Simulation summary

| Crystal | Method | Remark | Reaction threshold energy from thermochemistry at 0 K [eV] |
|---|---|---|---|
| gas-phase dissociative electron attachment e⁻ + GaCl(OiPr) → GaCl + OiPr⁻ | r²SCAN-D4//ωB97X-D3(BJ) | not checked against measurements | -0.05 |
| gas-phase dissociative ionization e⁻ + GeMeBr → GeBr + CH3⁺ + 2 e⁻ | PBE0-D3(BJ)//ωB97X-D3(BJ) | not checked against measurements | 12.62 |